Calculated properties

| compound | symmetry | theory | result |
|---|---|---|---|
| BaCrF7 | P21/c | HSE06 | computed band gap 0.11 eV |
| Fe2Pd3Pt | Cmcm | r²SCAN | computed band gap 0.00 eV |
| (NH4)4(HTeOF3)(HTeSO5F3)(SO4) | P1 | HSE06 | computed band gap 6.14 eV |
| Zr3Nb2Ir3 | P63/mcm | r²SCAN | mean Bader charge on zirconium atoms 1.42 e; mean Bader charge on niobium atoms 1.09 e; mean Bader charge on iridium atoms -2.15 e |